First-principles data

Formula & Space group & System & Theory & Remark & Result \\
\hline
ordered Hf$_{0.5}$Zr$_{0.5}$O$_{2}$ & Pc & La$_{Hf}$-La$_{Zr}$ associate, polar orthorhombic phase, Hf and Zr in alternate (001) planes, charge -1, spin 1/2, about C1 symmetry, nucleus: O with 2 Hf at 2.14 to 2.21 Å, 1 O at 2.26 Å and 1 Zr at 2.26 Å, with the most spin & r2SCAN on HSE06 geometries & this charge is never the stable one; the defect's images may have set the spin's place & C$_{Q}$(¹⁷O) -7.48 MHz; integrated spin magnetization in the atom's Voronoi volume 0.512 electrons \\
β-Ga2O3 & C2/m & Pd on Ga's site, charge 0, spin 1/2, on the Ga site with 6 O at a mean 2.00 Å, about C1 symmetry, nucleus: O with 3 Ga at 1.88 to 2.13 Å and 1 Pd at 2.00 Å, 2.0 Å from the atom with the most spin & r2SCAN on HSE06 geometries & the sign means little, as η is near 1 & C$_{Q}$(¹⁷O) -3.07 MHz \\
m-hafnium dioxide & - & In$_{Hf}$-Ti$_{Hf}$ associate, charge 0, spin 1/2, about C1 symmetry, nucleus: O with 3 Hf at 2.04 to 2.15 Å, 2.67 Å from the atom with the most spin & r2SCAN on HSE06 geometries & a lower, rearranged state exists & C$_{Q}$(¹⁷O) 1.02 MHz; integrated spin magnetization in the atom's Voronoi volume 0.067 electrons \\
rutile stannic oxide & - & Al$_{Sn}$-Al$_{Sn}$ associate, charge -1, spin 1/2, about Cs symmetry, nucleus: O with 1 Al at 1.97 Å and 2 Sn at 2.07 to 2.08 Å, 2.79 Å from the atom with the most spin, mean of 2 alike & r2SCAN on HSE06 geometries & - & C$_{Q}$(¹⁷O) 5.74 MHz; integrated spin magnetization in the atom's Voronoi volume 0.035 electrons \\
monoclinic zirconium oxide & - & Ga$_{Zr}$-Hf$_{Zr}$ associate, charge 0, spin 1/2, about C1 symmetry, nucleus: O with 3 Zr at 2.05 to 2.21 Å, 2.72 Å from the atom with the most spin & HSE06 & a lower, rearranged state exists; the sign means little, as η is near 1 & C$_{Q}$(¹⁷O) -1.20 MHz; EFG asymmetry parameter η 0.97 \\
anatase TiO2 & I41/amd & Sc on Ti's site, charge 0, spin 1/2, about C2v symmetry, nucleus: O with 2 Ti at 2.09 Å and 1 Sc at 2.24 Å, with the most spin & r2SCAN on HSE06 geometries & a lower, rearranged state exists & C$_{Q}$(¹⁷O) -13.3 MHz; integrated spin magnetization in the atom's Voronoi volume 0.819 electrons \\
MgO (magnesia) & - & Ag$_{Mg}$ center, charge +2, spin 1/2, about D4h symmetry, nucleus: O with 5 Mg at 2.11 to 2.13 Å and 1 Ag at 2.17 Å, 2.17 Å from the atom with the most spin, mean of 2 alike & r2SCAN on HSE06 geometries & - & C$_{Q}$(¹⁷O) -5.00 MHz; integrated spin magnetization in the atom's Voronoi volume 0.235 electrons \\
hexagonal lanthanum(III) oxide & P$\bar{3}$m1 & N$_{O}$-Si$_{La}$ associate, charge +1, spin 1/2, on the O site with 6 La at a mean 2.73 Å, about Cs symmetry, nucleus: O with 4 La at 2.33 to 2.41 Å, 3.0 Å from the atom with the most spin, mean of 2 alike & r2SCAN on HSE06 geometries & this charge is never the stable one & C$_{Q}$(¹⁷O) 0.28 MHz; integrated spin magnetization in the atom's Voronoi volume 0.004 electrons \\
bixbyite indium sesquioxide & Ia$\bar{3}$ & Mo$_{In}$-F$_{i}$ associate, charge +1, spin 1/2, on the In site with 6 O at a mean 2.19 Å, about C1 symmetry, nucleus: O with 1 Mo at 1.94 Å and 3 In at 2.27 to 2.31 Å, 1.94 Å from the atom with the most spin & r2SCAN on HSE06 geometries & - & C$_{Q}$(¹⁷O) 2.76 MHz; integrated spin magnetization in the atom's Voronoi volume 0.048 electrons \\
α-Al2O3 & R-3c & La on Al's site next to interstitial Cu, charge +3, spin 1, about C1 symmetry, nucleus: O with 4 Al at 1.90 to 2.13 Å and 1 Cu at 1.92 Å, 1.92 Å from the atom with the most spin & r2SCAN on HSE06 geometries & the sign means little, as η is near 1 & C$_{Q}$(¹⁷O) -3.39 MHz \\
GaP (gallium(III) phosphide) & - & O$_{P}$-Zn$_{Ga}$ associate, charge -1, spin 1/2, about Cs symmetry, nucleus: O with 2 Ga at 1.94 Å and 1 Zn at 2.12 Å, part of the defect, 2.75 Å from the atom with the most spin & r2SCAN on HSE06 geometries & this charge is never the stable one & C$_{Q}$(¹⁷O) 5.16 MHz; integrated spin magnetization in the atom's Voronoi volume 0.102 electrons \\
zircon-type ZrSiO$_{4}$ & - & Y$_{Zr}$-Y$_{Zr}$ associate, charge -1, spin 1/2, about Cs symmetry, nucleus: O with 1 Si at 1.60 Å and 2 Zr at 2.15 to 2.30 Å, 2.65 Å from the atom with the most spin, mean of 2 alike & DD-PBE0 on HSE06 geometries & the sign means little, as η is near 1 & C$_{Q}$(¹⁷O) 2.43 MHz \\
quartz (silicon dioxide) & P3$_{2}$21 & Ge$_{Si}$-Sn$_{Si}$ associate, charge -1, spin 1/2, about C1 symmetry, nucleus: O with 1 Ge at 1.71 Å and 1 Sn at 2.08 Å, 2.08 Å from the atom with the most spin & DD-PBE0 on HSE06 geometries & a lower, rearranged state exists; the sign means little, as η is near 1 & C$_{Q}$(¹⁷O) 5.86 MHz \\
bixbyite yttrium(III) oxide & - & Si$_{Y}$-V$_{O}$ associate, charge +2, spin 1/2, on the Y site with 6 O at a mean 2.28 Å, about C1 symmetry, nucleus: O with 4 Y at 2.19 to 2.34 Å, 2.19 Å from the atom with the most spin & PBEsol on HSE06 geometries & the sign means little, as η is near 1 & C$_{Q}$(¹⁷O) -0.71 MHz \\
hexagonal germanium oxide & - & Y$_{Ge}$ center, charge +1, spin 1, about C1 symmetry, nucleus: O with 1 Ge at 1.71 Å and 1 Y at 2.07 Å, 2.78 Å from the atom with the most spin & r2SCAN on HSE06 geometries & a lower, rearranged state exists; the ground state is unsure & C$_{Q}$(¹⁷O) -5.55 MHz; integrated spin magnetization in the atom's Voronoi volume 0.062 electrons \\
hafnon (hafnium orthosilicate) & - & Al$_{Si}$-F$_{O}$ associate, charge -1, spin 1/2, about Cs symmetry, nucleus: O with 1 Si at 1.63 Å and 2 Hf at 2.11 to 2.25 Å, 4.35 Å from the atom with the most spin, mean of 2 alike & HSE06 & this charge is never the stable one; the sign means little, as η is near 1 & C$_{Q}$(¹⁷O) -2.82 MHz; EFG asymmetry parameter η 0.92 \\
ZnO (zinc(II) oxide) & - & Rh$_{Zn}$ center, charge 0, spin 3/2, about C3v symmetry, nucleus: O with 4 Zn at 1.96 to 1.98 Å, 4.99 Å from the atom with the most spin, mean of 3 alike & r2SCAN on HSE06 geometries & - & C$_{Q}$(¹⁷O) 0.24 MHz; integrated spin magnetization in the atom's Voronoi volume 0.003 electrons \\
InGaZnO4 & P2/m & N on O's site next to W on In's site, Ga and Zn ordered in rows, charge +1, spin 1/2, on the In site with 6 O at a mean 2.19 Å and the O site with 1 Ga and 3 In at a mean 2.15 Å, about Cs symmetry, nucleus: O with 1 W at 2.02 Å, 1 Zn at 2.04 Å and 2 In at 2.22 to 2.23 Å, 2.02 Å from the atom with the most spin, mean of 2 alike & DD-PBE0 on HSE06 geometries & sensitive to the k-mesh; the sign means little, as η is near 1 & C$_{Q}$(¹⁷O) -1.19 MHz \\